Computed values

heavily doped SiGe (F-43m) with 3.12% substitution of Ge by Zn ([Zn] = 7.3×10²⁰ cm⁻³), periodically doped ordered alloy, neutral impurities, r2SCAN cell parameters from before doping, excluding SOC by r²SCAN (remark: the same calculation in HSE06 missed its lab check; the band is ill-defined at some k-points) -> hole optical effective mass 0.360 m_e, unscreened plasma frequency 2.37 eV
cyclo[CH2CH2CH2CH2CH2] on Sc/Si-terminated (010)-oriented ScSi (axes chosen so that c < a < b) by r²SCAN+rVV10//rev-vdW-DF2 (remark: the same calculation in rev-vdW-DF2 missed its lab check) -> adsorption energy ΔE_ads (exothermic negative) -0.61 eV, formation energy relative to CH4(g) and H2(g) 3.32 eV
cubic Y2O3 in Ia-3, H-Ge pair (H_i–Ge_Y), charge +1, spin 1/2, on the Y site with 6 O at a mean 2.28 Å, about C1 symmetry, nucleus: O with 1 Ge at 1.81 Å and 3 Y at 2.33 to 2.53 Å, 1.81 Å from the atom with the most spin by r²SCAN on HSE06 geometries (remark: this charge is never the stable one) -> quadrupolar coupling constant χ of oxygen-17 -5.64 MHz, Voronoi atomic spin population ρ 0.064 electrons
SiH3SiHSiH2* fragmentation step giving SiH3SiH* + SiH2* on a CoSi2(110) slab with an Co/Si mixed termination by optB88-vdW//rev-vdW-DF2 (remark: the same calculation in rev-vdW-DF2 missed its lab check; the saddle has no imaginary mode on a rigid slab; the barrier may be too low, as DFT didn't follow the whole path) -> intrinsic activation energy of the surface step, from the adsorbed reactant 0.21 eV
Si-N bond scission by aqueous HF in SiF3-NHSiH3 (a model cluster for Si3N4), cluster-continuum, 1 added explicit waters, etchant at 1 M, addition–elimination via an adduct by DLPNO-CCSD(T)/CBS//B3LYP-D4 plus ωB97M-V/SMD solvation (remark: this method missed its lab check) -> Gibbs free energy of the reactant complex relative to the separated reactants at 25 °C 27.1 kJ mol⁻¹, free energy of TS1 (Si–F formation with H transfer) relative to the isolated reactants at 25 °C 40.5 kJ mol⁻¹, ΔG for forming the first intermediate, an adduct, from the separate reactants at 25 °C 34.1 kJ mol⁻¹, Gibbs free energy of the second transition state (H transfer) relative to the separated reactants at 25 °C 56.3 kJ mol⁻¹, ΔG(IM2) relative to isolated reactants (adduct, T = 25 °C) -27.1 kJ mol⁻¹, G_rel of the 3rd TS (Si-O bond-forming step, T = 25 °C, zero at separated reactants) -16.5 kJ mol⁻¹
LiF(100), ligand transfer F* + SiCl2(CH3)2 → Cl* + SiFCl(CH3)2, which hands Cl to a top Li atom (originally bonded to 5 F), lateral cell area of 1.18 nm² by rev-vdW-DF2//r²SCAN+rVV10 (remark: r2SCAN+rVV10 missed its lab check on barriers; a lower path may exist; the product has a lower form) -> effective activation energy E_a,eff (largest uphill climb from any state to a later one, desorption included) 1.70 eV
bare (10-10)-oriented wurtzite ZnO substrate, reaction Sn(NMe2)4 → Sn(NMe2)3* + NMe2* (dissociative adsorption), 1.34 nm² slab cell by r²SCAN+rVV10 (remark: not checked against measurements; charge probably enters the slab's conduction band, so it's sensitive to the k-mesh and method) -> E(product) − E(separated reactants) -3.13 eV
H2 adsorbed on (112)-oriented, Si-terminated tetragonal WSi2 after prior adsorption of 9.6 H atoms/nm², simulation cell of 1.24 nm² in the surface plane by rev-vdW-DF2 (remark: this method missed its lab check on clean surfaces) -> adsorption energy ΔE_ads (exothermic negative) -0.08 eV, change in E_ads with respect to the pristine surface (positive = less strongly bound) -0.02 eV
an O vacancy with added Cl near the interface of amorphous HfO2 on amorphous SiO2, 5.5 Å into the amorphous HfO2 from interface 1 by HISS (remark: one site in one model; a lower structure may be missing; not checked against measurements) -> ΔE_pass relative to Cl2 molecules, E_F at mid-gap of a-HfO2 (negative = exothermic) -1.86 eV, reaction energy of passivation by HCl with release of 1/2 H2, Fermi level at midgap of amorphous HfO2 (negative = exothermic) -0.84 eV
an O vacancy with added S near the interface of amorphous Al2O3 on amorphous InGaZnO4, 0.6 Å into the amorphous Al2O3 from interface 1 by TASK (remark: one site in one model; a metastable level in HSE06; the glass itself may hold the carrier; the passivant doesn't stay bonded at the defect; includes a wider rearrangement of the stack; an unsure charge correction; its depth differs with its charge; the same calculation in HSE06 missed its lab check) -> (+6/+5) charge transition level above the VBM of amorphous InGaZnO4 0.71 eV
aqueous conversion of [Zr(C7H5O3)(OH)3(H2O)2] (distorted octahedral, singlet, ligand bound by 1 carboxyl O, protonated at phenolic O) to [Zr(C7H4O3)(OH)2(H2O)2] (octahedral, singlet, ligand bound by 1 carboxyl O and 1 phenolic O), balanced by liquid water; ligand, in any protonation state: salicylate by PBE0-D3(BJ)/SMD//B3LYP-D4 with no outer waters (remark: not checked against measurements) -> ΔG°(25 °C) -2.4 kJ mol⁻¹
clean In0.5Ga0.5As(110), intact adsorbed NH3, surface coverage 0.69 nm⁻² by r²SCAN on r²SCAN+rVV10 geometries (remark: the alloy is an ordered stand-in) -> ΔVL on adsorption with respect to the adsorbate-free substrate -0.47 eV
diamond-cubic Ge in Fd-3m, B on Ge's site next to interstitial O, at the measured lattice, charge -1, C1 but nearly Cs symmetry, local vibrational mode: the 5th highest of 5 by r²SCAN -> vibrational frequency in the harmonic approximation 304 cm^-1, harmonic vibrational frequency with ¹⁸O substituted for ¹⁶O at the defect O atom 302 cm^-1
hydroxylated (-111) surface of monoclinic HfO2 with 2.3 terminal OH/nm² and 2.3 bridging OH/nm², band of the bend of OH bonded to two Hf (the 3rd highest in wavenumber of 7 such; 2 modes per cell) at the reacting site before the step O-H* + O-Hf(OH)3* → (O)2Hf(OH)2* + H2O (earlier: HfCl4 binds at O-H and loses Cl as HCl, then H2O replaces the grafted group's Cl with OH, releasing HCl (three times)), lateral cell size 1.3 nm² by GGA-PBEsol (remark: not checked against measurements) -> IR band intensity per simulation cell (electric field along the surface normal) 73 km/mol
Ti2CN in I41/amd, bound B–vacancy pair, with the vacancy on the Ti site,, boron with 1 N and 2 C in its coordination shell by r²SCAN -> minimum B-N distance 1.52 angstrom, minimum B-C distance 1.61 angstrom, distance from B to the nearest ideal Ti lattice site (vacant) 0.97 angstrom
reaction Ir(EtCp)(cod)* → Ir(EtCp)* + cod* on Ir(211) precovered with 7.7 NH per nm², 1.82 nm² cell, cod: 1,5-cyclooctadiene by harmonic transition-state theory on rev-vdW-DF2 (remark: this method missed its lab check on clean surfaces' barriers; the path may rise further; only an estimate, as no saddle converged; may be too fast, as any rise to the separated fragments isn't counted) -> base-10 logarithm of the reaction probability per incident gas molecule at 300 °C, if not blocked by the layer -16.6
amorphous indium zinc oxide with an atomic In:Zn ratio of 2:1, Zn atom (bonded to 5 O; to 4 O without the defect; 2.50 Å from the defect) at interstitial H (charge -1; as a hydroxyl; nearest metals Zn at 2.5 Å, Zn at 2.7 Å, In at 2.7 Å, In at 3.0 Å and In at 3.0 Å) by LAK on r²SCAN geometries (remark: such values missed their lab check; a learned potential made the glass; the structure isn't a minimum in HSE06; it may ionize in a larger cell; metals trap two of the electrons, and in HSE06 such forms are almost never as stable as charge +1; includes a lasting rearrangement of the glass) -> ⁶⁷Zn C_Q 22.4 MHz
bixbyite In2O3 in Ia-3, Sn on In's site next to a vacancy of In, on the In site with 6 O neighbours at a mean 2.18 Å and the In site with 6 O neighbours at a mean 2.19 Å, net spin 1 μB at charge -1 and 0 μB at charge -2, in a metastable form at charge -2 by DD-r²SCAN (remark: one charge is never the lowest (negative U); the host also self-traps holes; such values missed their lab check) -> vertical transition energy for radiative hole capture, initial charge state -2 1.13 eV, E_abs for hole photoemission to the valence band from q = -1 (vertical) 3.38 eV
gas-phase protolysis Ir(acac)(cod) + H2O2 → Ir(OOH)(cod) + Hacac, Hacac: acetylacetone (enol), acac: acetylacetonate, cod: 1,5-cyclooctadiene by PBE0-D3(BJ)//ωB97X-D3(BJ) (remark: the same calculation in ωB97M-V missed its lab check on activation energies; the saddle lies below the separated products) -> activation enthalpy at 298 K relative to the separated reactants on the singlet surface 36.9 kJ mol⁻¹
amorphous In-Ga-Zn oxide (In:Ga:Zn = 3:1:1), In atom (bonded to 5 O; 3.97 Å from the defect) at an O vacancy with one H 2.8 Å away (charge -1; as H on metal; the missing O was bonded to 3 In and 1 Ga; the metals nearest to the vacant site are Ga at 1.4 Å, In at 2.0 Å, In at 2.5 Å, In at 3.6 Å and Ga at 3.9 Å) by r²SCAN (remark: such values missed their lab check, which had only other elements; a learned potential made the glass; metals trap two of the electrons, and in HSE06 such forms are almost never as stable as charge +1) -> C_Q(¹¹⁵In) 153 MHz, electric field gradient asymmetry parameter 0.08
cubic diamond (C), S-O pair (S_C–O_C), charge +1, spin 1/2, about Cs symmetry, nucleus: C with 4 C at 1.53 to 1.55 Å, 2.33 Å from the atom with the most spin, mean of 2 alike by r²SCAN on HSE06 geometries -> Voronoi atomic spin population ρ 0.041 electrons
the reaction (Cp)* → cyclo[CCHCHCHCH]* + H* on Si/Ti-terminated Ti5Si3(0001) by RPBE//rev-vdW-DF2 (remark: the program warned about an electronic state) -> intrinsic activation energy of the surface step, from the adsorbed reactant 0.85 eV
H2O2/NH3 oxidation of the Ge-Ge bond in Ge(OH)3-GeH3, a cluster model of germanium, in water, nonconcerted oxidation, 3 additional explicit H₂O, 1 M preformed etchant complex by LC-ωPBE-D3(BJ)/SMD//B3LYP-D4 (remark: this method missed its lab check; ωB97M-V's barriers for Ge and SiGe are far above those from measured etch rates) -> Gibbs free energy of activation ΔG‡ at 25 °C for the greatest climb from the reactants or any previously reached minimum 131.3 kJ mol⁻¹, log10 of the Eyring rate constant per bond (s⁻¹) at 25 °C and 1 M preassociated etchant -10.2
heavily doped GaSb (F-43m) with 1.56% substitution of Ga by Be ([Be] = 2.7×10²⁰ cm⁻³), ordered neutral dopants, r2SCAN+rVV10 lattice parameters of the pristine host, spin-orbit coupling neglected by TASK on r²SCAN geometries (remark: the same calculation in HSE06 missed its lab check) -> calculated change in the gap between the host-like VBM and CBM on doping 0.003 eV
phosphorus-doped oxide (PSG) with 1 P per 8 Si (Si32P4O74 cell), reaction Si-O + H2S → Si-SH + H-O of one molecule with one Si-O bond, for the bond with the lowest-lying transition state identified by r²SCAN on r²SCAN+rVV10 geometries (remark: barely checked against measurements; the glass is a bond-switching model; probably about 0.2 eV too low, to judge by coupled cluster on molecules) -> activation energy E_a from the lowest-energy pre-reaction state at the bond 1.37 eV
otherwise H-passivated (111) surface of Si, gain peak (mostly the B-H stretch of BH3 bonded to Si; the higher in wavenumber of 2 such) in the infrared difference spectrum (after less before, reacting groups only, field normal to the surface, 20 cm-1 line width) of the step B2H6(g) → BH3* + BH3(g) (at two neighbouring top atoms (bare Si and bare Si)), lateral cell size 1.2 nm² by r²SCAN+rVV10 (remark: the product may have lower forms) -> vibrational frequency in the harmonic approximation 2450 cm^-1
amorphous InGaZnO4 quenched at 3 K/ps, Zn atom (bonded to 5 O; 3.18 Å from the defect) at an O vacancy (charge +2; the missing O was bonded to 2 In and 1 Ga; nearest metals Ga at 2.3 Å, In at 2.5 Å, Zn at 2.6 Å, In at 2.9 Å and Zn at 3.2 Å) by r²SCAN (remark: not checked against measurements; a learned potential made the glass; includes a lasting rearrangement of the glass; without the cell's charged background, about 0.2 eV higher per unit of positive charge; with the core hole its sign may differ) -> Zn 1s XPS binding energy shift (initial-state approximation) referenced to the mean of all Zn sites in the defect-free film 0.33 eV, initial-state zinc 1s core-electron binding energy minus that of the same atom without the defect -0.04 eV
one adsorbed Rh atom on an Al(100) substrate by GGA-PBEsol (remark: the same calculation in r2SCAN+rVV10 missed its lab check on barriers; the adatom is metastable, as it's lower once it enters or rearranges the surface; it may sink or react before it hops; the adatom is partly embedded, or the surface buckles under it) -> adatom migration barrier for hopping in the most favorable direction 0.369 eV
β-Si3N4(0001) with 6.0 NH2 and 6.0 NH per nm², band of the scissor of NH2 bonded to Si (one mode per cell) at the reacting site before the step N-HfCl2(NH2)* + NH3 → N-HfCl(NH2)2* + HCl (earlier: HfCl4 binds at N-H and loses Cl as HCl, then NH3 replaces the grafted group's Cl with NH2, releasing HCl), 1.5 nm² cell by r²SCAN+rVV10 (remark: such values missed their lab check in r2SCAN+rVV10) -> vibrational frequency in the harmonic approximation 1598 cm^-1, harmonic band position after H → D exchange 1185 cm^-1
bare (111)-oriented Rh, loss peak (mostly the Rh-H stretch of RhH bonded to 9 Rh and Si) in the infrared difference spectrum (after less before, reacting groups only, field normal to the surface, 20 cm-1 line width) of the step SiH2Cl* → SiH2* + Cl* (earlier: SiH2Cl2 dissociates at its bond to Cl), lateral cell size 1.0 nm² by r²SCAN+rVV10 (remark: such values missed their lab check in r2SCAN+rVV10; the product may have lower forms) -> vibrational frequency in the harmonic approximation 1952 cm^-1
HO2⁻ attack on the Ta-N bond of TaO(OH)2-NHTaO(OH)2 in water, with the O-O bond of HO2⁻ kept intact (cluster model of an oxidised Ta nitride surface), 3 additional explicit waters, etchant concentration 1 mol/L, via initial coordination of the entering group to the metal by ωB97M-V/SMD//B3LYP-D4 (remark: this method missed its lab check; in ωB97M-V/SMD it lies below a neighboring minimum, so is no barrier from that side; includes the metal's uptake of water; the metal may hold too few waters; forms with a further bridge, which can be much lower, were left out) -> ΔG(separated reactants → H-transfer TS3) at 25 °C -193.6 kJ mol⁻¹
Cu(CF3C(O)CC(CF3)O)(hfac) adsorbed on Al/Cu-terminated η2-CuAl(001) (axes b < c < a), hfac: hexafluoroacetylacetonate by rev-vdW-DF2 (remark: some starts fell apart, so it may be short-lived) -> longest carbon-carbon bond length in the adsorbate 1.55 angstrom, longest intra-adsorbate C-F bond length 1.40 angstrom